DFT results

compound, system, functional, remark, result
amorphous Al₂O₃ sandwiched between TiN(001) electrodes with 5.2 additional O atoms/nm², O atom (bonded to 3 Al at 1.89 to 2.05 Å and 1 Ti at 2.21 Å; 2.3 Å from the defect's centre; 2.1 Å into the amorphous Al2O3 from the electrode's outer plane) at an O vacancy (3.9 Å into the amorphous Al2O3 from the electrode's outer plane) in a stack, PBEsol ΔSCF on r2SCAN geometries, "atoms' shifts narrowly missed their lab check; one small model of the interface; the stack has a lower, rebuilt form", ΔEB(O 1s) relative to the same atom in the defect-free system 0.52 eV; O 1s initial-state shift referenced to the same atom without the defect 0.20 eV; final-state term of ΔEB(O 1s) relative to the same atom in the defect-free model 0.32 eV
the reaction Ti(CH3CH(CH3)O)2* → Ti(CH3CH(CH3)O)* + CH3CH(CH3)O* on Al-terminated Al3Ti(110), -, rev-vdW-DF2, the program warned about an electronic state, "stretched Ti-O bond length in the TS geometry (bond breaking) 3.01 Å; transition-state imaginary-mode wavenumber with immobile slab atoms, sign dropped 60 cm-1; net QTAIM charge on the adsorbate in the transition state -0.50 e; ZPE(TS) − ZPE(reactant state) -0.02 eV"
low quartz (silicon dioxide), "C(Si)-F(O) associate, charge 0, spin 1/2, about C1 symmetry, nucleus: Si with 4 O at 1.61 to 1.64 Å, 2.67 Å from the atom with the most spin", HSE06 hybrid DFT, the isotropic part lacks core polarization, ²⁹Si Fermi contact term -16.2 MHz; anisotropic ²⁹Si hyperfine constant b (A∥ = a + 2b) -2.03 MHz
first transition state in the aqueous cleavage of the Si-O bond of Si(CH3)3-OSi(OH)3 (a cluster model of a silylated oxide or low-k film) by acetic acid, "3 further explicit waters, etchant at 1 mol/L, associative path; at this point: Si-O forms and 2 H transfers", ωB97M-V/SMD//B3LYP-D4, -, Wiberg bond index of the Si–O bond to the leaving group 0.49; q_IAO(central Si) 1.49 e; IAO charge on the leaving O -1.00 e; forming-bond Si–O Wiberg index 0.23